First-principles data

| Formula | Symmetry | Theory | Lattice constant a [Å] | Lattice constant b [Å] | Lattice constant c [Å] | Density [g/cm³] | Mean distance to the nearest neighbour [Å] |
|---|---|---|---|---|---|---|---|
| Hf2ZrN | Cmmm, #65 | r²SCAN | 4.860 | 9.081 | 3.200 | 10.87 | 2.236 |